Simulation summary

Crystal; System; Functional; Remark; Result
organosilicate glass (SiCOH) with CH2 as a quarter of its bridges (modelled as Si32C16O48H32); reaction Si-O + HCl → Si-Cl + H-O of one molecule with one Si-O bond, at one 1.63 Å bond picked for a low transition state, with the attacked Si bonded to 3 O and 1 C, and the leaving O to 2 Si at an angle of 130° to the bond; transition-state theory on r²SCAN+rVV10; "not checked against measurements; the glass is a bond-switching model; rough, as the saddle's unstable mode wasn't resolved; the attacked bond doesn't fully break; no tunnelling or back reaction"; "pre-exponential factor including the ZPE term at 25 °C (log10 of the value in s⁻¹) 11.1; intrinsic rate constant at 400 °C with the molecule in place at the bond (log10 of the value in s⁻¹) 1.6; lg r at 400 °C (reaction frequency r per bond in s⁻¹, gas uptake equilibrated at 1 bar) -1.8; pre-exponential factor including the ZPE term at 400 °C (log10 of the value in s⁻¹) 11.4; intrinsic rate constant at 900 °C with the molecule in place at the bond (log10 of the value in s⁻¹) 5.9; lg r at 900 °C (reaction frequency r per bond in s⁻¹, gas uptake equilibrated at 1 bar) 1.3"
low-k organosilicate glass (SiCOH) with a 2:3 CH3:Si ratio (Si27C18O45H54 supercell); reaction Si-CH3 + H2S → Si-SH + CH4 of one molecule with one Si-CH3 bond, for one 1.83 Å Si–C bond selected for low transition-state energy, attacked Si coordinated by 3 O and 1 C, leaving C by 3 H and 1 Si, at 111°, 111° and 111° to the breaking bond; transition-state theory on r²SCAN+rVV10; "not checked against measurements; the glass is a bond-switching model; no tunnelling or back reaction"; pre-exponential factor including the ZPE term at 900 °C (log10 of the value in s⁻¹) 12.0
hydrogenated amorphous silicon carbonitride (a-SiCN:H, 39 at.% H, Si36N22C28H54 cell); reaction Si-H + H2O → Si-OH + H2 of one molecule with one Si-H bond, at one Si–H bond of length 1.5 Å chosen for a low saddle-point energy, with nearest neighbours 1 H, 1 N and 2 C for the attacked atom and 1 Si for the leaving atom; transition-state theory on r²SCAN+rVV10; "not checked against measurements; the glass is a bond-switching model; no tunnelling or back reaction"; pre-exponential factor including the ZPE term at 900 °C (log10 of the value in s⁻¹) 11.6
hydrogenated a-SiC containing 42 atom % H (Si40C44H60 supercell); reaction Si-H + H2O → Si-OH + H2 of one molecule with one Si-H bond, at one 1.49 Å bond selected for a low transition-state energy, attacked Si coordinated by H (1.49 Å) and three C (1.86, 1.90 and 1.92 Å), leaving H by 1 Si; transition-state theory on r²SCAN+rVV10; "not checked against measurements; the glass is a bond-switching model; no tunnelling or back reaction"; "pre-exponential factor including the ZPE term at 25 °C (log10 of the value in s⁻¹) 13.1; intrinsic rate constant at 400 °C with the molecule in place at the bond (log10 of the value in s⁻¹) -0.1; lg r at 400 °C (reaction frequency r per bond in s⁻¹, gas uptake equilibrated at 1 bar) -3.2; pre-exponential factor including the ZPE term at 400 °C (log10 of the value in s⁻¹) 12.0; intrinsic rate constant at 900 °C with the molecule in place at the bond (log10 of the value in s⁻¹) 4.7; lg r at 900 °C (reaction frequency r per bond in s⁻¹, gas uptake equilibrated at 1 bar) 0.7"